We ran r²SCAN on HSE06 geometries on the (Pt_Si–Se_Si) defect complex in diamond cubic silicon in Fd-3m, cubic (charge 0, spin 1, about C3v symmetry, nucleus: Si with 4 Si at 2.36 Å, 7.7 Å from the atom with the most spin, mean of 6 alike) (remark: the ground state is unsure; sensitive to the k-mesh; rough, as it's sensitive to the k-mesh; the isotropic part lacks core polarization) and found that its isotropic ²⁹Si hyperfine parameter A_iso is -4.42 MHz and its anisotropic ²⁹Si hyperfine constant b (A∥ = a + 2b) is -0.88 MHz. When polar o-phase ZrO2 (Pca21, No. 29) with anion-site fractions of 3.12% N and 3.12% F (zero stress, Zr32O60N2F2 supercell, homogeneous switching via Pbcm with O atoms crossing the cation planes) is calculated with DFT-LDA (remark: the same calculation in r2SCAN+rVV10 missed its lab check; real films switch at far lower fields), the intrinsic switching field from the maximum slope of the energy path, forward is 15.4 MV/cm and the intrinsic E_c from the steepest slope of the path (backward) is 14.8 MV/cm. We ran r²SCAN+rVV10 on a loss peak (mostly the antisymmetric C-H stretch of CH3 bonded to C) in the infrared difference spectrum (after less before, reacting groups only, field normal to the surface, 20 cm-1 line width) of the step O-H* + O-Si(nPr)Cl2* → (O)2Si(nPr)Cl* + HCl (earlier: Si(nPr)Cl3 binds at O-H and loses Cl as HCl) on a-SiO2 with 4.1 surface OH sites per nm² (supercell cross-section 1.5 nm²) (remark: not checked against measurements; one small patch, and a learned potential made the glass; the product may have lower forms) and found that its magnitude of the negative IR difference peak per cell, as the intensity of one line of equal height is 5.9 km/mol. When the gas-phase proton-transfer reaction Ti(OH)3Br + H2O → Ti(OH)4 + HBr is calculated with PW6B95-D3(BJ)//ωB97X-D3(BJ) (remark: the same calculation in ωB97M-V missed its lab check on activation energies; the saddle lies below the separated products), the ΔH‡(298 K) relative to separated reactants on the singlet surface is 18.2 kJ mol⁻¹. When an O atom (bonded to 4 Ga; to 3 Ga without the defect; 3.55 Å from the defect) at interstitial H (charge -1; as a hydroxyl; nearest metals Ga at 2.4 Å, Ga at 2.6 Å, Ga at 2.7 Å, Ga at 2.7 Å and Ga at 2.8 Å) in amorphous In-Ga-O with In:Ga = 1:5 is calculated with r2SCAN meta-GGA (remark: such values missed their lab check; a learned potential made the glass; metals trap two of the electrons, and in HSE06 such forms are almost never as stable as charge +1), the nuclear quadrupole coupling constant C_Q of ¹⁷O is -2.66 MHz and the EFG tensor asymmetry is 0.81. We ran HSE06 hybrid DFT on the (Y_Hf–H_i) defect complex in monoclinic hafnium oxide (charge +1, spin 1/2, about C1 symmetry, nucleus: O with 3 Hf at 2.05 to 2.14 Å, 2.68 Å from the atom with the most spin) and found that its a_iso(¹⁷O) is -2.01 MHz, its ¹⁷O anisotropic hfi parameter (A∥ − a)/2 is -4.03 MHz, its ¹⁷O C_Q is -0.56 MHz, its asymmetry parameter of the electric-field-gradient (EFG) tensor is 0.53, its N↑ − N↓ in the atom's Voronoi cell is 0.021 electrons and its p-orbital spin population in the atom's PAW sphere is 0.020 electrons. We ran HSE06 hybrid DFT on Mn on Ga's site next to Sn on Ga's site in wurtzite GaN in P63mc (charge +1, spin 2, about C1 symmetry, nucleus: Ga with 4 N at 1.94 to 1.95 Å, 3.18 Å from the atom with the most spin) and found that its N↑ − N↓ in the atom's Voronoi cell is 0.010 electrons, its s-orbital spin population in the atom's PAW sphere is 0.004 electrons, its p-orbital spin population in the atom's PAW sphere is 0.007 electrons and its atomic d spin population ρ_d (PAW sphere) is 0.001 electrons. We ran HSE06 hybrid DFT on Mo_Ga in GaAl3P4 in P-43m, cubic (ordered phase of the alloy) and found that its emission bandwidth at 300 K for hole capture by a center of charge 0 is 0.27 eV.